Calculated properties

At the DFT (PBE) level, a neutral Te vacancy in a sheet of GaGeTe (24-atom cell, from the pure elements) (remark: doubtful: it includes the strain energy of another functional's geometry) shows a formation enthalpy of 2.29 eV.
At the RPBE level, a neutral Na vacancy ($\mathrm{V_{Na}}$) (4-fold site) in Na$_{2}$SO$_{4}$-III (28-atom cell, from the pure elements) (remark: doubtful: it includes the strain energy of another functional's geometry) shows a formation enthalpy of 4.54 eV.
According to DFT (LDA), a neutral Ga vacancy in a sheet of GaSe (36-atom cell, Se-rich) (remark: doubtful: it includes the strain energy of another functional's geometry) has a formation enthalpy of 1.72 eV.
According to optB88-vdW, neutral Ge on the Pd site ($\mathrm{Ge_{Pd}}$) in Ge2 Pd1 Pt3 Si2 (space group Pm) (32-atom cell, from the pure elements) (remark: doubtful: it includes the strain energy of another functional's geometry) has a formation enthalpy of 2.95 eV.
At the RPBE+D3 level, a neutral interstitial Li atom ($\mathrm{Li_{i}}$) in antiperovskite Na$_{3}$OCl (40-atom cell, from the pure elements) (remark: doubtful: it includes the strain energy of another functional's geometry) shows a formation enthalpy of 2.09 eV.
At the DFT (PBE) level, a neutral Bi interstitial ($\mathrm{Bi_{i}}$) in Bi1 Fe1 O6 Sc2 (space group R3) (40-atom cell, from the pure elements) (remark: doubtful) shows a formation enthalpy of 3.76 eV.
At the SevenNet-l3i5 (machine-learned potential) level, a neutral Nb vacancy ($\mathrm{V_{Nb}}$) in Hf1 Nb2 O8 Zr1 (space group Pmm2) (24-atom cell, from the pure elements) shows a formation enthalpy of 2.87 eV.
According to MACE-MPA-0 (machine-learned potential), a neutral Sn vacancy ($\mathrm{V_{Sn}}$) in rutile SnO$_{2}$ (under +3% of biaxial strain in the (001) plane, 24-atom cell, O-rich) has a formation enthalpy of 6.25 eV.
At the DFT (r2SCAN) level, a neutral Pt vacancy ($\mathrm{V_{Pt}}$) in NiAs-type PtBi (48-atom cell, Bi-rich) (remark: doubtful: it includes the strain energy of another functional's geometry) shows a formation enthalpy of -0.05 eV.
At the PET-OMat-S (machine-learned potential) level, a neutral Ni vacancy ($\mathrm{V_{Ni}}$) (next to 4 Fe and 8 Ni) in Fe1 Ni6 Pt1 (space group P4/mmm) (32-atom cell, from the pure elements) shows a formation enthalpy of 1.69 eV.
At the MACE-MPA-0+D3(BJ) (machine-learned potential) level, a neutral N vacancy ($\mathrm{V_{N}}$) (site 1 of 2) in Ba3 N4 O9 Si6 (space group P3) (44-atom cell, from the pure elements) shows a formation enthalpy of 4.73 eV.
According to DFT (PBE), a neutral Sb vacancy ($\mathrm{V_{Sb}}$) in marcasite-type RuSb$_{2}$ (24-atom cell, Sb-rich) has a formation enthalpy of 3.01 eV.
According to PET-OMat-S (machine-learned potential), a neutral Ga interstitial in YIn2GaO6 (space group R3) (40-atom cell, from the pure elements) has a formation enthalpy of 3.32 eV.
At the PET-OMat-S (machine-learned potential) level, neutral Ge on the W site ($\mathrm{Ge_{W}}$) in Ge1 Si1 W1 (space group I4mm) (27-atom cell, from the pure elements) shows a formation enthalpy of 3.67 eV.
According to DFT (r2SCAN), a neutral O vacancy (2-fold site) in monoclinic KO3Cl (space group P21/m) (40-atom cell, from the pure elements) (remark: doubtful: it includes the strain energy of another functional's geometry) has a formation enthalpy of 1.10 eV.
At the LAK level, a neutral Cd vacancy in CdO (space group F-43m) (32-atom cell, O-rich) (remark: doubtful: it includes the strain energy of another functional's geometry) shows a formation enthalpy of 3.25 eV.
According to SevenNet-0+D3(BJ) (machine-learned potential), a neutral As vacancy in Al2SbAs (space group P-4m2) (32-atom cell, from the pure elements) has a formation enthalpy of 2.67 eV.
At the MACE-MPA-0 (machine-learned potential) level, neutral Ta on the Nb site ($\mathrm{Ta_{Nb}}$) (site 1 of 3) in N4 Nb3 Ta1 (space group Pmm2) (32-atom cell, from the pure elements) shows a formation enthalpy of -0.04 eV.
According to RPBE, a neutral Ga vacancy ($\mathrm{V_{Ga}}$) in Al1 As3 Ga2 (space group I$\bar{4}$m2) (54-atom cell, from the pure elements) (remark: doubtful: it includes the strain energy of another functional's geometry) has a formation enthalpy of 3.00 eV.
According to PET-OMat-S (machine-learned potential), a neutral Co vacancy (next to 2 Fe, 5 Sb and 4 W) in WFeCo2Sb2 (space group Pmma) (24-atom cell, from the pure elements) has a formation enthalpy of -0.08 eV.
At the DFT (PBE) level, a neutral Ta interstitial ($\mathrm{Ta_{i}}$) in S1 Ta1 Te1 (space group I$\bar{4}$m2) (24-atom cell, from the pure elements) shows a formation enthalpy of -0.64 eV.
At the rVV10 level, a neutral Se vacancy ($\mathrm{V_{Se}}$) (site 2 of 4) in Mo1 Se8 W3 (space group Imm2) (24-atom cell, from the pure elements) shows a formation enthalpy of 2.91 eV.
According to DFT (PBE), a neutral C vacancy ($\mathrm{Vac_{C}}$) (next to 4 Ta and 2 V) in C2 Ta1 V1 (space group P4/mmm) (32-atom cell, from the pure elements) (remark: doubtful: it includes the strain energy of another functional's geometry) has a formation enthalpy of 0.52 eV.
At the DFT (PBEsol) level, a neutral O vacancy ($\mathrm{V_{O}}$) (site 2 of 2) in Ge1 Mg2 O6 Sn1 (space group R3) (40-atom cell, from the pure elements) shows a formation enthalpy of 4.82 eV.
According to MACE-MPA-0 (machine-learned potential), a neutral Al vacancy ($\mathrm{V_{Al}}$) in Al1 N2 Sc1 (space group R$\bar{3}$m) (28-atom cell, from the pure elements) has a formation enthalpy of 6.10 eV.
At the DFT (PBE) level, a neutral In vacancy (next to 8 In and 4 La) in LiLaIn6 (space group P4/mmm) (32-atom cell, from the pure elements) (remark: doubtful: it includes the strain energy of another functional's geometry) shows a formation enthalpy of 0.55 eV.
At the DFT (r2SCAN) level, a neutral S vacancy ($\mathrm{V_{S}}$) (site 3 of 3) in Cd1 Hg4 S5 (space group I$\bar{4}$m2) (30-atom cell, from the pure elements) (remark: doubtful: it includes the strain energy of another functional's geometry) shows a formation enthalpy of 1.74 eV.
At the PET-OMat-S (machine-learned potential) level, a neutral Al vacancy (site 1 of 2) in GaAlAs2 (space group P3m1) (under +2.4% of biaxial strain in the (0001) plane, 32-atom cell, from the pure elements) shows a formation enthalpy of 3.61 eV.
According to DFT (PBE), neutral P on the Ga site ($\mathrm{P_{Ga}}$) (next to 1 Ga and 3 P) in CuPt-ordered Ga$_{2}$PAs (28-atom cell, from the pure elements) has a formation enthalpy of 1.96 eV.
According to r2SCAN+D3(BJ), a neutral In-on-Al antisite in Li2InAlS4 (space group I-4) (32-atom cell, from the pure elements) (remark: doubtful: it includes the strain energy of another functional's geometry) has a formation enthalpy of 1.45 eV.
According to DFT (PBE), a neutral O vacancy ($\mathrm{V_{O}}$) (site 3 of 4) in Cs1 H4 Li1 O5 S1 (space group Cm) (24-atom cell, from the pure elements) has a formation enthalpy of 3.51 eV.
According to MACE-MPA-0 (machine-learned potential), a neutral In vacancy in In2AlAs3 (space group I-4m2) (30-atom cell, from the pure elements) has a formation enthalpy of 2.15 eV.